Calculated properties

crystal	space group	system	functional	remark	result
LaYMn2Fe2P4	C222	-	PBEsol+DMFT	-	largest paramagnetic-state d-shell local moment at long times 0.309 μB; maximum short-time (τ = 0) d-shell moment 1.897 μB; m*/m_band 1.301
RhCu2Ga	P4/mmm, #123	+3% uniaxial strain along [110], other dimensions held	SevenNet-0 (machine-learned potential)	without LO-TO splitting	highest-frequency Γ mode without LO–TO splitting 211 cm-1
AgMgCuSe2	P2/c, #13	-	rev-vdW-DF2	-	electron effective mass 0.28 m_e
loellingite FeAs2	-	at 2 GPa	r2SCAN	-	VRH shear modulus G 130.8 GPa; Hill-averaged Young's modulus 308.9 GPa; polycrystalline Poisson's ratio ν (Hill average) 0.180; polycrystalline longitudinal sound velocity 6.603 km/s; aggregate shear-wave velocity V_S 4.122 km/s
RbKZnSn	P2_1/m, #11	+3.6% biaxial strain in the (001) plane	HSE06	-	atomic volume 39.5 Å³/atom
CaHOF	Pmn2_1, #31	-	HSE06	-	calculated electronic band gap 6.94 eV
Nb2WZn	P4/mmm	-	r2SCAN	-	lowest zone-center optical phonon frequency (negative if imaginary) 145.8 cm-1
AgIn2Ga3S4Se4	P2, #3	-	r2SCAN	-	calculated electronic band gap 0.67 eV
ordered Ta5Mo0.5W0.5	C2/m, #12	-1.5% biaxial strain in the (001) plane	PET-MAD-S 1.6 (machine-learned potential)	-	atomic volume 17.4 Å³/atom
Ba3Sr3S2Se4	C2, #5	-	r2SCAN	-	mass density 4.478 g/cm³; mean nearest-neighbour (NN) spacing 3.139 Å; lattice parameter along the a axis 7.824 Å; lattice constant b 13.57 Å; cell length c 7.820 Å; angle β between the conventional lattice vectors a and c 109.5 °
AgAuZnCl4	I-4, #82	-	PET-OMAD-S (machine-learned potential)	-	max. Γ phonon freq. (computed cell) 278.7 cm-1
Rh5Sn3	Cmmm	-	N12	-	density of states within about 0.2 eV of the Fermi energy 0.592 states/eV per atom
NiAg2Zn3	P4/mmm, #123	-	r2SCAN	-	heat of formation -0.10 eV per atom
SrZrSeO6	P312, #149	-	PBEsol	-	electron effective mass 0.57 m_e
Na2HfF6	P-31m, #162	-	SCAN0	-	calculated direct band gap 10.93 eV
CoCuPd8	Cmmm	at 9 GPa	PBEsol	-	lowest zone-center optical phonon frequency (negative if imaginary) 96.62 cm-1